ZrNi2B2 (space group #139); SevenNet-l3i5 (machine-learned potential); wavenumber of the lowest-lying optical phonon at the Brillouin zone centre (negative if imaginary): 172.3 cm^-1
BaPdCuGa (space group R3m); PBEsol; resistivity ρ at 300 K: 30.0 uOhm cm
In8NP7 (space group P-4m2); r2SCAN; conduction-band effective mass: 0.04 m_e
Ba2CdSbO6 (space group #225); PBEsol; VRH Poisson's ratio: 0.286; longitudinal sound speed in the polycrystalline material: 4.876 km s⁻¹; transverse wave speed c_T in a polycrystalline solid: 2.670 km s⁻¹; elastic-constant Debye temperature T_D: 362.2 K
Cu5InF8 (space group I-4); SevenNet-0 (machine-learned potential) (remark: without LO-TO splitting); highest phonon wavenumber at q = 0 (without LO–TO splitting): 443 cm^-1
ZrPtSn (space group F-43m), +1.5% uniaxial strain along [001]; PET-OMAD-S (machine-learned potential); atomic volume: 21.3 Å3/atom
In4N3Sb (space group #6); GFN1-xTB (tight binding) (remark: doubtful: it relaxed to a cell whose proportions differ from the given one's by over 8%); atomic volume: 19.4 Å3/atom
ordered Sn0.5Ge0.5S2 (space group #82), ε_biax = +3% in the (100) plane; PBEsol; strain energy per atom: 5.903 meV/atom; average in-plane stress (tensile positive): 1.176 GPa
ScMnFeCo3 (space group #160); MACE-MPA-0 (machine-learned potential); polycrystalline shear modulus in the Voigt-Reuss-Hill approximation: 56.19 GPa; Hill-averaged Young's modulus: 146.8 GPa; maximum zone-centre vibrational frequency of the computational cell: 296.2 cm^-1; ΔH_mix relative to ScMnFe4 (F-43m) and ScMnCo4 (F-43m): -12.41 meV/atom; VRH Poisson's ratio: 0.306; longitudinal sound speed in the polycrystalline material: 5.381 km s⁻¹
ZrNbSe4 (space group #119), uniaxially strained by -1% along [001]; r2SCAN (remark: doubtful); Drude plasma energy ħω_p along the c axis: 1.738 eV
V2CAl (space group R-3m), on the lattice of V2CSn; HSE06; calculated band gap E_g: 0.00 eV; vs experiment: unstrained V2CAl (MAX phase): band gap = 0 eV (metallic, no gap)
InBi3Ta4O16 (space group #1); r2SCAN; orientationally averaged electronic relative permittivity ε_r,∞: 5.465; direction-averaged n(0): 2.338
ordered In0.4Al0.6As (space group #119), at a pressure of 1 GPa; r²SCANh; atomic volume: 24.5 Å3/atom
ordered NbAs0.25P0.75 (space group #5); PBEsol; wavenumber of the lowest-lying optical phonon at the Brillouin zone centre (negative if imaginary): 145.8 cm^-1
chalcopyrite lithium thioindate; evGW0@r²SCAN; calculated band gap E_g: 3.97 eV; vs experiment: LiInS2 (orthorhombic, Pna21): band gap = 3.57 eV
rock-salt GaN (space group Fm-3m), -3% biaxial strain in the (111) plane; MS2; calculated E_g (direct): 2.993 eV; vs experiment: unstrained GaN (2H, P63mc): band gap = 3.4 eV